When the (110) surface of Mg2NbIr in F-43m (13.5 Å film) is calculated with HSE06, the calculated band gap is 0.00 eV.

When a neutral H interstitial defect in Ti2Si in P31m (supercell size: 27 atoms, chemical potential limit: Si-rich) is calculated with HSE06 (remark: doubtful: it includes the strain energy of another functional's geometry), the formation energy is -0.55 eV.